## zinc-blende InP [F-43m], vacancy of P, in its lowest form at each charge
hybrid DFT (HSE06) results
change in formation energy at a hydrostatic volume change of -1.5% (charge +3, Fermi level at the valence band top): 186 meV
change in formation energy at a hydrostatic volume change of +1.5% (charge +3, Fermi level at the valence band top): -187 meV
change in formation energy at -2% biaxial strain in the (001) plane in the most favourable orientation (charge +3, Fermi level at the valence band top): 417 meV
change in formation energy at +2% biaxial strain in the (001) plane in the most favourable orientation (charge +3, Fermi level at the valence band top): 115 meV
change in formation energy at -1% strain under uniaxial stress along [110] in the most favourable orientation (charge +3, Fermi level at the valence band top): 207 meV
change in formation energy at +1% strain under uniaxial stress along [110] in the most favourable orientation (charge +3, Fermi level at the valence band top): 35 meV